Computed values

Within DFT-PBEsol, a P_O center in AuOCl (gold oxychloride) (#148) (1 out of 12) is found to have a calculated energy gap between occupied and unoccupied states of 0.254 eV.

Within DFT-PBEsol, a neutral La_Pd center in Al4Cu3PdLa2 (#115) (40-atom supercell) is found to have a density of states N(E) averaged over approximately EF ± 0.4 eV of 0.611 states/eV per atom.

Within rVV10, an atomically thin sheet of Hf2S3Se (#6) (1L) is found to have an E_vac − E_CBM of 5.15 eV.

An atomically thin sheet of RhBr3 (rhodium tribromide) (#12) (3-layer) was studied in HSE06+D3, where its E_vac − E_CBM equals 4.33 eV.